[r2SCAN] ScIn2Ga2N5 (R3m), neutral O interstitial, 30-atom cell: greatest distance moved by any host atom = 0.519 angstrom
[r2SCAN] Sc6InN7 (R-3), neutral H interstitial, 28-atom cell: greatest distance moved by any host atom = 0.137 angstrom
[r2SCAN] Nb5WC3 (P3m1), neutral C interstitial, 36-atom cell: greatest distance moved by any host atom = 0.144 angstrom
[r2SCAN] Rh3Zn (P63/mmc), neutral C interstitial, 24-atom cell: greatest distance moved by any host atom = 0.080 angstrom
[r2SCAN] YPd2Sb (P6_3/mmc), neutral B interstitial, 32-atom cell: greatest distance moved by any host atom = 0.865 angstrom
[r2SCAN] Ti2GaC (R-3m), neutral C interstitial, 64-atom cell: greatest distance moved by any host atom = 0.184 angstrom
[PBEsol] ScGaO3 (P63/mmc), neutral O interstitial, 30-atom cell: greatest distance moved by any host atom = 0.583 angstrom
[r2SCAN] BaLaFeO4 (I4mm), neutral Ba on the La site, 35-atom cell: greatest distance moved by any host atom = 0.570 angstrom
[PBEsol] GaAlNP (Pmn2_1), neutral Al interstitial, 32-atom cell: greatest distance moved by any host atom = 1.618 angstrom
[r2SCAN] Zr5V2C2N5 (P1), neutral N vacancy (site 5 of 5), 28-atom cell (remark: doubtful: the cells may differ in a second way, such as a distortion that only some of them made, so their differences needn't come from the stated change): greatest distance moved by any host atom = 0.159 angstrom
[r2SCAN] Mg5Zn (P4/mmm), neutral O interstitial, 54-atom cell: greatest distance moved by any host atom = 0.093 angstrom
[PBEsol] RbLiSe (P4/nmm), neutral H interstitial, 24-atom cell: greatest distance moved by any host atom = 0.044 angstrom
[r2SCAN] Ti8CO4 (P-4m2), neutral Ti interstitial, 26-atom cell: greatest distance moved by any host atom = 1.012 angstrom
[r2SCAN] ordered Zr2Ge0.5Si0.5 (P4/mcc), neutral H interstitial, 24-atom cell: greatest distance moved by any host atom = 0.045 angstrom
[r2SCAN] Rb2CaZn2S4 (C2/m), neutral Rb interstitial, 36-atom cell: greatest distance moved by any host atom = 0.542 angstrom
[r2SCAN] Ca2Zn3Ga4Al (P-4m2), neutral Ca interstitial, 30-atom cell: greatest distance moved by any host atom = 1.227 angstrom
[r2SCAN] Sc3Zr (C2/m), neutral N interstitial, 32-atom cell: greatest distance moved by any host atom = 0.134 angstrom
[r2SCAN] Y4Zn3In (R-3m), neutral He interstitial, 32-atom cell: greatest distance moved by any host atom = 0.217 angstrom
[r2SCAN] Pt2Au13 (P-1), neutral Pt interstitial, 30-atom cell: greatest distance moved by any host atom = 1.126 angstrom
[r2SCAN] Ca2IrCuN (P4/mmm), neutral B interstitial, 30-atom cell: greatest distance moved by any host atom = 0.568 angstrom
[r2SCAN] barium disilicide (P4_332), neutral N interstitial, 24-atom cell: greatest distance moved by any host atom = 0.274 angstrom
[r2SCAN] Ba3Ga4Si2 (C2/m), neutral Si interstitial, 27-atom cell: greatest distance moved by any host atom = 1.177 angstrom
[HSE06] Cd2Zn4S5Se (Cm), neutral Cd interstitial, 36-atom cell: greatest distance moved by any host atom = 0.196 angstrom
[r2SCAN] Mg3AgZn8 (P3m1), neutral Zn vacancy (site 2 of 4), 36-atom cell: greatest distance moved by any host atom = 0.119 angstrom
[r2SCAN] ZrNb2N3 (R32), neutral C interstitial, 48-atom cell: greatest distance moved by any host atom = 0.673 angstrom
[r2SCAN] Pt3Cu (C2/m), neutral N interstitial, 36-atom cell: greatest distance moved by any host atom = 0.274 angstrom
[r2SCAN] Si5C3 (I-42m), neutral Si monovacancy (3-fold site), 40-atom cell: greatest distance moved by any host atom = 1.958 angstrom
[r2SCAN] Cd4Hg2Se3Te3 (P3m1), neutral Te interstitial, 36-atom cell: greatest distance moved by any host atom = 1.513 angstrom
[r2SCAN] NaC2O2 (P2_1/c), neutral C monovacancy (site 1 of 2), 40-atom cell: greatest distance moved by any host atom = 1.040 angstrom
[r2SCAN] SnGe14Si (R3m), neutral Cu interstitial, 48-atom cell: greatest distance moved by any host atom = 0.104 angstrom
[r2SCAN] MgPb2SnTe4 (P2/m), neutral Mg interstitial, 32-atom cell: greatest distance moved by any host atom = 0.534 angstrom
[r2SCAN] YCuSe2 (P2_1/c), neutral Li interstitial, 32-atom cell: greatest distance moved by any host atom = 1.484 angstrom